We ran ωB97X-D3(BJ) on the transition state of the gas-phase protolysis InCp + CH3C(O)OH → In(CH3C(O)O) + CpH (singlet path) and found that its r_H–C (forming bond) is 1.40 Å and its H–C Mayer bond order (forming bond) is 0.46. When the band of the O-H stretch of OH bonded to Si (2 modes per cell) at the reacting site after the step La-O-H* + HfCl4 → La-O-HfCl3* + HCl (earlier: LaCp3 binds at O-H and loses Cp as CpH, then H2O replaces the grafted group's Cp with OH, releasing CpH (twice)) on α-cristobalite SiO2(101) slab bearing 4.9 single silanols (≡Si-OH) per square nanometer of surface (cell covering 1.6 square nanometres) is calculated with r²SCAN+rVV10 (remark: not checked against measurements; the product may have lower forms), the per-cell infrared absorption intensity for light polarized normal to the surface is 19 km/mol. When the aqueous cleavage of the Ge-Si bond of Ge(OH)-Si at a corner of a ten-atom cage cut from silicon and capped with H, as on a (111) face, with Si elsewhere (a cluster model of SiGe) by F⁻ (direct reaction in 1 M etchant without forming an adduct, 3 extra explicit solvent waters) is calculated with r²SCAN-D4/SMD//B3LYP-D4 (remark: this method missed its lab check; the change with temperature is unreliable; ωB97M-V's barriers for Ge and SiGe are far above those from measured etch rates), the log₁₀(k_TST/s⁻¹) per bond (80 °C, [etchant] = 1 M) is -8.0. When an O atom (bonded to 3 Ga; 2.84 Å from the defect) at an O vacancy holding one H (charge -1; as H on metal; the missing O was bonded to 2 Ga and 1 Zn; nearest metals Ga at 1.4 Å, Zn at 1.8 Å, Ga at 2.2 Å, Ga at 3.1 Å and Ga at 3.2 Å) in non-crystalline Ga-Zn oxide of metal composition Ga:Zn = 2:1 is calculated with HSE06 on r²SCAN geometries (remark: such values missed their lab check; a learned potential made the glass; metals trap two of the electrons), the electric quadrupole coupling constant C_Q of the O-17 nucleus is 6.44 MHz. We ran r²SCAN+rVV10 on an S vacancy with added F near the interface of amorphous HfO2 on monolayer WS2 (1.5 Å into the monolayer WS2 from interface 1) (remark: one site in one model; not checked against measurements) and found that its fluorine binding energy (positive when bound, relative to the free atom) for a charge-conserving reaction at q = 0 is 4.27 eV, its fluorine binding energy (positive when bound, relative to the free atom) for a charge-conserving reaction at q = -1 is 4.05 eV, its atomic F binding energy (positive if bound), E_F at the VBM of single-layer WS2 is 5.33 eV and its passivation energy relative to a free F atom (positive for binding), mid-gap Fermi level of monolayer WS2 is 4.48 eV. We ran PBEsol ΔSCF on r²SCAN+rVV10 geometries on a Si atom (in SiH3; bonded to 3 H, and to N of the surface) of the adsorbed product of the step N-H* + SiH3(NiPr2) → N-SiH3* + HNiPr2 on (111) face of TiN with NH filling all positions of the missing next nitrogen layer (surface coverage 1.08 nm⁻²) (remark: not checked against measurements; an idealized termination; the product may have lower forms; the hole is probably overscreened in this small cell) and found that its ΔBE(Si 2p3/2) vs. Si bonded to 3 H and N in SiH3(NiPr2)(g) (adsorbate-free surface work function added) is -2.90 eV. We ran optB86b-vdW on r²SCAN geometries on vacancy-mediated Bi diffusion in TiSi2 (space group Cmcm, orthorhombic) (on the Si site, paired with a V_Si, axes a < c < b, rich limits from the pure elements or spontaneous vacancy formation, competing phases ignored) (remark: the same calculation in r2SCAN missed its lab check; diffusion in real samples may be far faster) and found that its activation energy of diffusion with equilibrium vacancies, Ti-rich is 0.21 eV and its activation energy of diffusion with equilibrium vacancies, Si-rich is 1.06 eV. When the aqueous oxidation of the Si-Ge bond of SiH2(GeH3)-GeH3 (a cluster model of SiGe) by H2O2 (no further explicit waters, etchant at 1 mol/L, one-step oxidation) is calculated with LC-ωPBE-D3(BJ)/SMD//B3LYP-D4 (remark: this method missed its lab check), the ΔG(separated reactants → reactant complex) at 25 °C is 26.0 kJ mol⁻¹, the ΔG‡ relative to separated reactants (Si-O and Ge-O forming, Si-Ge and O-O breaking, 25 °C) is 179.6 kJ mol⁻¹ and the Gibbs free energy of the product complex relative to the separated reactants at 25 °C is -401.8 kJ mol⁻¹. When an ordered monolayer of the carboxylic acid C7HF5O2 (R-COOH → RCOO* + H*, R = pentafluorophenyl, H* on a surface anion) on bare monoclinic HfO2(001) (1.9 molecules per nm², 1 per cell) is calculated with rev-vdW-DF2 (remark: this kind of calculation missed its lab check; such changes were mostly too negative; the surface may rebuild to a lower form; the reference surface relaxed to a lower form), the coating-induced work function change Δφ from the vacuum level shift under flat-band conditions is -0.96 eV. When an O atom (bonded to 1 Al at 1.77 Å, 1 Ga at 1.88 Å and 1 Zn at 1.99 Å; bonded to the added Al; 1.5 Å into the amorphous InGa3Zn2O8 from the interface) at Al on Ga's site (charge 0; 2.1 Å into the amorphous InGa3Zn2O8 from the interface) in a stack of amorphous Al2O3 on amorphous InGa3Zn2O8 is calculated with hybrid DFT (HSE06) (remark: one small model of the interface), the IAO partial charge on O in the ground state is -0.97 e. When a Ga atom (bonded to 4 O; 3.91 Å from the defect) at interstitial H (charge +1; as a hydroxyl; nearest metals Ga at 2.3 Å, Ga at 2.4 Å, Ga at 2.6 Å, Zn at 2.6 Å and Ga at 3.1 Å) in non-crystalline Ga-Zn oxide of metal composition Ga:Zn = 5:1 is calculated with HSE06 on r²SCAN geometries (remark: such values missed their lab check; a learned potential made the glass), the ⁷¹Ga quadrupolar coupling constant C_Q is -18.9 MHz. When the aqueous equilibrium [TaOF2(OH)2(H2O)]⁻ + HF ⇌ [TaOF3(OH)(H2O)]⁻ + H2O is calculated with LC-ωPBE-D3(BJ)/SMD//B3LYP-D4 with no outer waters (remark: not checked against measurements, and ωB97M-V/SMD's mean absolute error on binding constants is 9.3 log units), the log K at 25 °C is 10.2. We ran r²SCAN+rVV10 on the reaction SiH3(NiPr2) → SiH3* + NiPr2* (dissociative adsorption) on pristine GaAs(110) surface (cell cross-section 1.35 nm² parallel to the surface) (remark: this method missed its lab check on barriers; a higher saddle may lie on the way) and found that its E_a (relative to the adsorbed state) is 1.36 eV, its E_TS − E(separated reactants) is 0.54 eV, its reverse activation energy is 0.93 eV and its overall kinetic barrier (largest cumulative energy climb between any state and a later one) is 1.36 eV. When Rh(CH2CHCH2)3* → Rh(CH2CHCH2)2(CH2CHCH)* + H* on Rh(111) with 5.1 × 10¹⁴ H atoms/cm² present beforehand (1.57 nm² of surface per periodic cell) is calculated with rev-vdW-DF2 (remark: the barrier may be far too high, as the path may not begin at the reactant's lowest pose; the barrier may be too low, as DFT didn't follow the whole path), the imaginary frequency of the transition state (magnitude, rigid slab) is 299 cm-1, the Bader charge on the adsorbate in the transition state (net) is 0.19 e and the zero-point energy correction to the forward activation energy is -0.04 eV. When the Cl-Ga pair (Cl_{O}–Ga_{Zr}) in monoclinic ZrO2 (space group P2_1/c, monoclinic) (charge +1, spin 1/2, on the O site with 3 Zr at a mean 2.09 Å, about C1 symmetry, nucleus: Zr with 7 O at 2.06 to 2.37 Å, 2.11 Å from the atom with the most spin) is calculated with hybrid DFT (HSE06) (remark: this charge is never the stable one; the isotropic part lacks core polarization), the ⁹¹Zr dipolar hyperfine term T (A∥ = a_iso + 2T) is 0.51 MHz. When a Cl substitutional (Cl_{Si}) in c-Si (charge 0, spin 1/2, about C1 symmetry, nucleus: Si with 4 Si at 2.35 to 2.36 Å, 3.65 Å from the atom with the most spin) is calculated with DD-PBE0 on HSE06 geometries (remark: may be spin-contaminated), the site spin magnetisation (Voronoi-cell integration) is 0.025 electrons. When Au/Pt(100), single adatom at a close-packed step is calculated with transition-state theory on RPBE with r²SCAN+rVV10's prefactor (remark: the same calculation in r2SCAN+rVV10 missed its lab check on barriers), the k_terrace per path for hopping (T = 25 °C) is 9500 s⁻¹, the k_terrace per path for hopping (T = 100 °C) is 440000 s⁻¹, the k_terrace per path for hopping (T = 250 °C) is 3.6e+07 s⁻¹ and the k_terrace per path for hopping (T = 400 °C) is 4.1e+08 s⁻¹. When vacancy-mediated Mo diffusion in Hf (space group P6_3/mmc, hexagonal) (on the Hf sublattice, in a pair with one Hf vacancy) is calculated with DFT (r2SCAN), the m_Mo, lowest-energy state is 0 μB, the ΔV_rel (ground state) is -15.6 Å^3 and the shortest Mo-Hf distance in the lowest-energy state is 2.85 Å. We ran PBEsol at r²SCAN's lattice on the N-vacancy pair (N_{P}–V_{P}) in 3C-GaP (charge -1, C1 symmetry, local vibrational mode: the 3rd highest of 3) and found that its harmonic wavenumber for a supercell of 64 lattice sites with single-k-point sampling is 421 cm-1. When substitutional Cu on the Ga site (Cu_{Ga}) in wurtzite GaN (neutral charge state, spin moment 2 μ_B, orientationally averaged) is calculated with r²SCAN + T-matrix and Boltzmann transport (remark: this method missed its lab check; leaves out scattering by the defect's spin or reorientation; rough, as its electronic state depends on the k-points), the critical defect density n_c for a 10% loss of lattice thermal conductivity (LTC) at 300 K is 8e+18 per cm³ and the critical defect density n_c for a 50% loss of lattice thermal conductivity (LTC) at 300 K is 9.4e+19 per cm³. When gaseous Rh(allyl)(CO)3 (name: (allyl)tricarbonylrhodium) is calculated with binary-encounter-Bethe (BEB) theory on G0W0 levels//ωB97X-D3(BJ) (remark: not checked against measurements), the electron-impact ionisation rate coefficient for Maxwellian electrons at kT = 2 eV is 8.6e-16 m³/s, the electron-impact ionisation rate coefficient for Maxwellian electrons at kT = 3 eV is 5.6e-15 m³/s, the electron-impact ionisation rate coefficient for Maxwellian electrons at kT = 5 eV is 3.2e-14 m³/s and the electron-impact ionisation rate coefficient for Maxwellian electrons at kT = 10 eV is 1.6e-13 m³/s. When tetragonal (P42/nmc) Hf0.5Zr0.5O2 with Ti on 12.5% of the cation sites (clamped to the polar phase's (111) plane at +2% biaxial strain, in its own lowest orientation, one quasi-random Hf14Zr14Ti4O64 cell) is calculated with r²SCAN+rVV10 (remark: the tetragonal cell is distorted, and is tetragonal only on average), the V/N_cation is 33.62 Å^3 and the mean in-plane stress (tensile positive) is 0.8 GPa. We ran DFT (LDA) on the polar Pca2₁ phase of Hf0.5Zr0.5O2 with 3.12 cat.% Al and 3.12 cat.% P (zero stress, single Hf15Zr15AlPO64 SQS, single domain, axis 1 ∥ long axis, axis 3 ∥ P (fluorite reference)) (remark: not checked against measurements) and found that its elastic tensor component C11 is 356 GPa, its elastic tensor component C22 is 381 GPa, its elastic tensor component C33 is 388 GPa, its elastic tensor component C23 is 136 GPa, its elastic tensor component C13 is 128 GPa and its elastic tensor component C12 is 143 GPa. When the band of the Si-O stretch of O bonded to three Mo and Si (mixed with the symmetric Mo-O stretch of O bonded to three Mo and Si; one mode per cell) at the reacting site after the step SiMe3(NMe2) → SiMe3* + NMe2* on Mo(110) with a (2×1) half-layer of O in threefold hollows (cell covering 1.1 square nanometres) is calculated with r²SCAN+rVV10 (remark: not checked against measurements; the product may have lower forms), the per-cell infrared absorption intensity for light polarized normal to the surface is 73 km/mol.